First-principles data

Q: What does DD-PBE0 give for F on O's site in amorphous InGaZnO4 of low density (5.24 g/cm³) (at an O site originally bonded to Zn at 2.02 Å, Zn at 2.04 Å, In at 2.22 Å, In at 2.23 Å) (remark: a learned potential made the glass; not checked against measurements; one site in one model)?
A: The reaction energy ΔE for V_O (charge 0) + ½F2 → filled site (charge +1) with EF at the conduction band minimum (negative if favourable) is -4.35 eV and the reaction energy ΔE for V_O (charge +2) + ½F2 → filled site (charge +1) with EF at the conduction band minimum (negative if favourable) is -5.61 eV.